Simulation summary

Q: What does r2SCAN give for TaCu2Al (P4/mmm, No. 123)?
A: The formation enthalpy is -0.12 eV atom⁻¹.

Q: What does r2SCAN give for Sc2GaAl3N6 (P3m1, No. 156)?
A: The formation enthalpy is -1.41 eV atom⁻¹.

Task: estimate the PET-OMat-S (machine-learned potential) result for Ta2VC3 (P4/mmm).
Answer: formation enthalpy -0.55 eV atom⁻¹

Task: estimate the HSE06 result for Li4AgAu3O4 (C2/m, No. 12).
Answer: formation enthalpy -0.89 eV atom⁻¹

Task: estimate the optB86b-vdW result for TlPO4 (I-4, No. 82) (remark: doubtful: it includes the strain energy of another functional's geometry).
Answer: formation enthalpy -1.64 eV atom⁻¹

Task: estimate the LDA result for Pb4S2SeTe (I-4m2, No. 119).
Answer: formation enthalpy -0.48 eV atom⁻¹

Q: What does AM05 give for MoRu3Co2 (P-6m2, No. 187)?
A: The formation enthalpy is 0.15 eV atom⁻¹.

Task: estimate the r2SCAN result for ZnSn2 (Fm-3m, No. 225).
Answer: formation enthalpy 0.15 eV atom⁻¹

Task: estimate the HSE06 result for Ca2AuIn (P4/mmm, No. 123) (remark: doubtful: it relaxed to a cell whose proportions differ from the given one's by over 8%).
Answer: formation enthalpy -0.59 eV atom⁻¹

Q: What does AM05 give for K2SnF6 (P-31m, No. 162) (remark: doubtful: it includes the strain energy of another functional's geometry)?
A: The formation enthalpy is -2.71 eV atom⁻¹.

Q: What does r²SCAN+SOC give for Sr2Zn4AlGaGe2 (Amm2, No. 38)?
A: The formation enthalpy is -0.42 eV atom⁻¹.

Q: What does rVV10 give for CuSiO3 (Pmma, No. 51) (remark: not the ground state)?
A: The formation enthalpy is -1.95 eV atom⁻¹.

Q: What does PBEsol give for ordered In0.5Al0.5O (Pna21, No. 33)?
A: The formation enthalpy is -2.08 eV atom⁻¹.

Task: estimate the BEEF-vdW result for CsInSe (Cmcm, No. 63).
Answer: formation enthalpy -0.82 eV atom⁻¹

Q: What does HSE06 give for IrRuPt2O8 (Immm, No. 71) (remark: doubtful)?
A: The formation enthalpy is -0.73 eV atom⁻¹.

Q: What does r2SCAN give for Ir2CuSn (Fm-3m, No. 225)?
A: The formation enthalpy is -0.03 eV atom⁻¹.